Compound & Symmetry & Case & Functional & Lowest zone-center optical phonon frequency (negative if imaginary) [cm⁻¹] \\
\hline
NbTaC2 & P4/mmm & - & r2SCAN & 181.4 \\
Zn$_9$Co$_2$K & P6/mmm, No. 191 & - & MACE-MPA-0 (machine-learned potential) & -44.56 \\
wurtzite indium(III) antimonide & - & - & PET-OMAD-S (machine-learned potential) & 32.89 \\
GeSi$_3$ & C2/m, No. 12 & under 2 GPa pressure & GFN1-xTB (tight binding) & 73.88 \\